Within rev-vdW-DF2, the decomposition of adsorbed Co(CH₃N(CH₃)CH₂CHN(CH₃)CH₃)Cl₂ into adsorbed CoCl₂ and adsorbed CH₃N(CH₃)CH₂CHN(CH₃)CH₃ on the Si-terminated (111) surface of CoSi₂ (remark: this method missed its lab check; a bond is so stretched that an adsorbate may be little more than its pieces) is found to have an activation barrier relative to the adsorbed reactant of 0.18 eV.
Within LAK on r2SCAN geometries, a Ga atom (bonded to 4 O; 3.97 Å from the defect) at an O vacancy (charge +2; the missing O was bonded to 4 Zn; nearest metals Zn at 2.4 Å, Zn at 2.8 Å, Zn at 3.0 Å, Zn at 3.1 Å and Ga at 3.6 Å) in amorphous indium gallium zinc oxide with an atomic ratio of In:Ga:Zn = 1:3:6 (remark: such values missed their lab check; a learned potential made the glass; includes a lasting rearrangement of the glass; the sign means little, as η is near 1) is found to have a ⁷¹Ga quadrupole coupling constant (C_Q) of 9.1 MHz.
Within GGA-PBEsol, tetragonal-phase Hf₀.₅Zr₀.₅O₂ with space group P42/nmc (clamped to the polar phase's (011) plane at -3% biaxial strain, in its own lowest orientation, one quasi-random Hf16Zr16O64 cell) (remark: the same calculation in r2SCAN+rVV10 missed its lab check; the tetragonal cell is distorted, and is tetragonal only on average) is found to have an energy relative to the polar o-phase (Pca2_1) film of -51.8 meV per formula unit.
TiO₂ (anatase, 16 f.u.) with Nd on 1 of the Ti sites and 1 H in interstitial positions (lowest arrangement found, stress-free, space group Pm, the ideal anatase cell's axes a ≤ b) was studied in PBEsol on r2SCAN+rVV10 geometries (remark: this method missed its lab check), where its electronic dielectric constant along a equals 6.43, its b-axis optical permittivity equals 6.31 and its ε∞ (E ∥ c) equals 5.84.
Within r²SCAN, the complex of two manganese atoms replacing two ruthenium atoms in ruthenium [P6₃/mmc] (96-site supercell, 2.67 Å apart, on lattice sites 2.65 Å apart, sharing 4 host neighbours, antiparallel moments) (remark: the functionals find different magnetic states; this functional magnetizes the host in some of these cells, perhaps spuriously) is found to have a μ(Mn) of 3.27 Bohr magnetons.
An O atom (bonded to 1 In and 2 Ga; 3.56 Å from the defect) (the lower in shift of 2 such) at an O vacancy holding one H (charge +1; as H on metal; the missing O was bonded to 3 Ga; nearest metals Ga at 1.8 Å, Ga at 1.9 Å, Ga at 2.2 Å, Ga at 3.6 Å and Ga at 3.8 Å) in amorphous In-Ga oxide (In:Ga = 1:5) was studied in r²SCAN (remark: not checked against measurements; a learned potential made the glass; without the cell's charged background, about 0.2 eV higher per unit of positive charge; with the core hole its sign may differ), where its initial-state oxygen 1s core-electron binding energy minus its mean value in the film without defects equals -0.01 eV and its initial-state ΔBE(O 1s) vs. the same atom without the defect equals 0.04 eV.
A Ga atom (neighbours O at 1.81, 1.83 and 1.88 Å; H at 1.60 Å; nearest metal Zn at 2.89 Å; 1.53 Å from the defect) at an O vacancy holding two H (charge +2; as one H on metal and a hydroxyl; the missing O was bonded to 2 Ga and 1 Zn; nearest metals Ga at 1.5 Å, Zn at 2.4 Å, Ga at 2.5 Å, Zn at 3.1 Å and Zn at 3.3 Å) in amorphous Ga-Zn oxide (Ga:Zn = 1:1) was studied in HSE06 on r2SCAN geometries (remark: such values missed their lab check; a learned potential made the glass), where its ⁷¹Ga quadrupole coupling constant (C_Q) equals -10.8 MHz and its electric-field-gradient (EFG) asymmetry η equals 0.77.
interstitial O near the interface of amorphous HfO2 on amorphous In2O3 (1.4 Å into the amorphous In2O3 from interface 1, bonded to 2 In + 1 O at charge +2, bonded to 4 In at charge -2, Fermi level at the VBM of amorphous In2O3, against O2 molecules) was studied in HISS (remark: one site in one model; not converged with the cell's size; not checked against measurements), where its formation energy (q = -1) equals 3.51 eV and its formation energy (q = -2) equals 5.14 eV.
Within PBEsol on r2SCAN+rVV10 geometries, an isolated slab with 6 metal-atom layers built from bulk P21/c ZrO₂ in the (001) orientation (2×1 cell, bare, doped with 1 Zn for Zr and 1 O vacancy per 54 Å² cell, dopants in the middle layers) (remark: not checked against measurements; the doped film is only metastable) is found to have a solution energy, taking up wurtzite ZnO and giving off monoclinic ZrO₂ of 1.537 eV per Zn and a magnitude of the doping-induced change in the vacuum-level step of 0.20 eV.
Within r²SCAN, O on C's site with added H near the interface of nitrided SiO2 on the polar faces of 4H-SiC (6.8 Å into the 4H-SiC from interface 1, the Si face, (0001), of 4H-SiC against nitrided SiO2) (remark: one site in one model; the passivant doesn't stay bonded at the defect; not checked against measurements) is found to have a passivation reaction energy Er w.r.t. H₂ molecules, with the Fermi energy at the centre of the 4H-SiC band gap (negative values exothermic) of 0.33 eV.
an O vacancy plus S close to the interface between monoclinic-phase HfO₂(001) and amorphous SiO₂ (0.2 Å into the monoclinic HfO2 from interface 1) was studied in HSE (remark: one site in one model), where its net magnetic moment (spin only) in charge state 0 equals 0.00 Bohr magnetons, its d_min of the S atom (bond to Si, q = 0) equals 2.051 angstrom and its net atomic charge on the S atom from IAO population analysis, charge state 0 equals -0.46 e.
Within r2SCAN+rVV10, NaCl-type ZnO with 16.7% Li and 16.7% In substitution on the cation sublattice (stress-free, one quasi-random Zn32Li8In8O48 cell) is found to have a CN_eff(Zn) of 5.8, a mean bond distance of Zn to its bonded neighbours of 2.130 angstrom, a CN_eff(In) of 5.9, a mean bond distance of In to its bonded neighbours of 2.160 angstrom, a CN_eff(Li) of 5.6 and a mean bond distance of Li to its bonded neighbours of 2.172 angstrom.
The densely packed, square-faceted A step on the (111) facet of nickel [Fm-3m] (unreconstructed, one layer high, from the vicinal (223) surface with terraces 9.9 Å wide) was studied in r2SCAN+rVV10 on rescaled PBEsol geometries (remark: such dipoles came out smaller than the few measured ones), where its electric dipole moment of one repeat length of step (positive for work function change ΔΦ < 0) equals 0.128 D.
Pd adatom at a close-packed Al(100) step was studied in transition-state theory on r2SCAN+rVV10 (remark: this method missed its lab check on barriers), where its rate constant k(25 °C) per path for terrace hops equals 9.1e-08 s⁻¹, its rate constant k(100 °C) per path for terrace hops equals 0.00077 s⁻¹, its rate constant k(250 °C) per path for terrace hops equals 23 s⁻¹ and its rate constant k(400 °C) per path for terrace hops equals 7000 s⁻¹.
Within HSE06 ΔSCF on r2SCAN geometries, gallium on a lattice site paired with phosphorus on a lattice site in germanium (at the measured lattice, charge 0, atom: Ga with 1 P at 2.41 Å and 3 Ge at 2.43 to 2.44 Å, part of the defect) (remark: such values missed their lab check, which had only other elements; one k-point can split like atoms by about 0.3 eV) is found to have a Ga 2p BE shift referenced to the gallium-on-germanium defect with charge -1 of 0.56 eV.
Within rev-vdW-DF2, an ordered monolayer of the carboxylic acid C12H22O2 (R-COOH → RCOO* + ½ H2, R = undec-10-enyl) on clean cobalt (0001) surface (5.44 molecules per nm², 2 per cell) (remark: this kind of calculation missed its lab check) is found to have a d_SAM (top uncoated-surface atom to top adsorbate atom, excl. H) of 15.6 angstrom.
the aqueous cleavage of the Ge-Si bond of Ge(OH)-Si at a corner of a ten-atom cage cut from silicon and capped with H, as on a (111) face, with Si elsewhere (a cluster model of SiGe) by HF (3 further explicit waters, etchant at 1 mol/L, direct path with no adduct) was studied in ωB97M-V/SMD//B3LYP-D4 (remark: this method missed its lab check), where its relative Gibbs energy of the pre-reactive complex (25 °C, separated reactants as zero) equals 17.9 kJ/mol, its transition-state free energy at 25 °C for germanium–fluorine bond formation, germanium–silicon bond cleavage and 4 hydrogen transfers, referenced to infinitely separated reactants equals 152.4 kJ/mol and its relative Gibbs energy of the post-reaction complex (25 °C, separated reactants as zero) equals 8.4 kJ/mol.
Within PBEsol ΔSCF on r2SCAN geometries, hafnium at the silicon position paired with hafnium at the silicon position in β-silicon nitride (charge 0, atom: N with 1 Si at 1.67 Å and 2 Hf at 1.98 Å, 2.0 Å from the defect) (remark: such values missed their lab check) is found to have a N 1s binding energy shift with respect to the corresponding site in the pristine bulk of -1.16 eV and a N 1s binding energy minus its site-averaged value in the defect-free lattice of -1.06 eV.
Within rev-vdW-DF2, SiBrCH₃* → CH₃* + SiBr* on the Si-terminated HfSi(210) surface (b < c < a) is found to have a breaking C-Si bond distance at the TS of 2.91 angstrom, a magnitude of the imaginary vibrational wavenumber at the saddle point, slab kept rigid of 135 1/cm, a net Bader charge of the adsorbate at the transition state of -0.73 e and a ZPVE correction to the forward barrier height of -0.07 eV.
Within LAK on r2SCAN geometries, a Ga atom (bonded to 4 O at 1.84 to 1.87 Å) in amorphous GaZnO_x (Ga/Zn = 2/1) (defect-free, quenched sample 5) (remark: such values missed their lab check; a learned potential made the glass) is found to have a ⁷¹Ga quadrupole coupling constant (C_Q) of 10.7 MHz.
Si_Ge point defect in unsupported puckered 2D GeS was studied in dielectric-dependent range-separated hybrid r2SCAN (remark: the defect holds the carrier little better than the perfect sheet does; such values missed their lab check), where its (+1/+2) level relative to the valence band maximum equals -0.38 eV, its (+1/+2) level's depth below the conduction band minimum equals 3.84 eV and its (+2/+1) charge transition level relative to the vacuum level equals -6.52 eV.
a P vacancy with added H near the interface of Al2O3 on In-terminated InP(001) (2.0 Å into the InP from interface 1, the upper cation-terminated (001) face of InP against Al2O3) was studied in HISS (remark: one site in one model; includes a wider rearrangement of the stack; its depth differs with its charge; not checked against measurements), where its binding energy of H relative to a free H atom (positive if bound), charge state -1 before and after binding equals 2.38 eV.
tungsten on the hafnium site near the a-HfO₂/1L-WS₂ interface (2.3 Å into the amorphous HfO2 from interface 1, at a site bonded to 6 O) was studied in TASK (remark: one site in one model; one charge is only metastable; not converged with the cell's size; the same calculation in HSE06 missed its lab check), where its ε(+2/+1) − E_VBM (monolayer WS₂) equals 2.79 eV.
The reaction O-H* + Ta(NtBu)(NEt2)3 → O-Ta(NtBu)(NEt2)2* + HNEt2 (first ligand exchange) on monoclinic ZrO₂(-111) with a bridging hydroxyl coverage of 4.5 OH/nm² (1.33 nm² cell) was studied in ωB97M-V//r2SCAN+rVV10 (remark: not checked against measurements), where its adsorption energy prior to reaction, negative for binding equals -1.73 eV, its overall reaction energy, from separated reactants to separated products equals -2.34 eV, its E(separated products, best site found) − E(separated reactants) equals -2.80 eV, its reaction energy excluding product desorption (separated reactants to adsorbed products) equals -2.82 eV and its E_des (product) equals 0.48 eV.
Ti(CH₃)Cl₃/Al₃Ti(110) (Al termination, C₂H₅ precoverage 5.7 nm⁻²) (1.4 nm² cell) was studied in rev-vdW-DF2 (remark: an adsorbed state may be short-lived), where its adsorption-induced work function change equals 0.24 eV and its maximum harmonic vibrational wavenumber of the adsorbate equals 3014 1/cm.
Within rev-vdW-DF2, the band of the Si-O stretch of OH bonded to Hf and Si (one mode per cell) at the reacting site after the step Hf-O-H* + HfCl4 → Hf-O-HfCl3* + HCl (earlier: HfCl4 binds at O-H and loses Cl as HCl, then H2O replaces the grafted group's Cl with OH, releasing HCl (three times)) on alpha-cristobalite SiO₂ (101) surface carrying 4.9 × 10¹⁴ single silanols/cm² (1.6 nm² cell) (remark: such values missed their lab check in r2SCAN+rVV10; the product may have lower forms; less sure, as it couples to atoms that were held) is found to have a harmonic frequency ω of 788 1/cm.
Within DD-RSH-CAM, boron at the gallium position in luzonite-type AlGa₃As₄ (an ordered alloy) is found to have a stable dopant charge state q (the only one) of 0.00 e.
Strontium at the titanium position in rutile (titanium dioxide) (in the growth that favours it most, with chemical potentials relative to the elements of -6.2 eV for Sr and -7.76 eV for Ti) was studied in r2SCAN with HSE06 band edges (remark: not converged with the cell's size; not checked against measurements), where its formation energy in the 0 charge state with the Fermi level at the valence band maximum equals 5.07 eV.
Vacancy-mediated migration of chromium in niobium nitride [P-6m2] (on Nb's site, paired with a vacancy of Nb) was studied in PBEsol on r2SCAN geometries (remark: the same calculation in r2SCAN missed its lab check), where its activation energy of diffusion at a fixed vacancy concentration equals 2.99 eV.
a free-standing (01-12) film of 8 cation layers cut from α (corundum, R-3c) Al2O3 (indexed on a 4.8 × 4.8 × 13.0 Å cell, 2×2 cell, bare, doped with 1 La for Al per 97 Å² cell, dopants in the second cation layer) was studied in r2SCAN on r2SCAN+rVV10 geometries (remark: the same calculation in r2SCAN+rVV10 missed its lab check), where its E_seg vs. slab center (negative favors segregation) equals -1.065 eV per La.
Within r2SCAN ΔSCF on r2SCAN+rVV10 geometries, a surface Ti atom (bonded to 5 N, and to Br of the adsorbate; level with the adsorbate-free surface's top heavy atom) beside adsorbed atomic Br on bare TiN(100) surface (coverage 0.86 per nm²) (remark: its lab check passed, but had no case like this; its calibration, in a metal, may not carry over) is found to have a Ti 2p3/2 core-level binding energy (CLBE, Fermi-level reference, aligned to one measured peak) of 455.17 eV.
A Zn atom (bonded to 4 O; to 5 O without the defect; 2.73 Å from the defect) at an O vacancy (charge +2; the missing O was bonded to 4 Zn; nearest metals Zn at 2.4 Å, Zn at 2.5 Å, Zn at 2.7 Å, Zn at 2.8 Å and Zn at 3.2 Å) in amorphous GaZnO_x (Ga/Zn = 1/2) was studied in LAK on r2SCAN geometries (remark: such values missed their lab check; a learned potential made the glass; the sign means little, as η is near 1), where its ⁶⁷Zn quadrupolar coupling constant C_Q equals 26.2 MHz.